DFT results

Within PBE0-D3(BJ)//ωB97X-D3(BJ), the gas-phase ion-pair formation e⁻ + SiH3(CH2SiMe3) → SiH2(CH2SiMe3)⁺ (rearranged) + H⁻ + e⁻ (remark: not checked against measurements) is found to have a 0 K thermochemical threshold energy of 9.24 eV.
Within r2SCAN-D4//ωB97X-D3(BJ), the gas-phase dissociative ionization e⁻ + MeOCH2CH2OMe → CH3OCH2CH2 + OCH3⁺ (rearranged) + 2 e⁻ (parent molecule: 1,2-dimethoxyethane) is found to have a 0 K thermochemical threshold energy of 10.62 eV.
Within B2GP-PLYP-D3(BJ)//ωB97X-D3(BJ), gas-phase dissociative attachment (e + SiCl₂(NH₂)₂ → NH₂ + SiCl₂(NH₂)⁻) (remark: not checked against measurements) is found to have a 0 K thermochemical threshold energy of 2.53 eV.
the gas-phase dissociative ionization e⁻ + SnH2Me → SnH2 + CH3⁺ + 2 e⁻ was studied in ωB97M-V//ωB97X-D3(BJ) (remark: not checked against measurements), where its 0 K thermochemical threshold energy equals 11.47 eV.